Simulation summary

With PBE, we obtain for CuAg2TeS3Br [Cm] a mean distance from the Br site to its first shell of neighbours of 2.571 Å.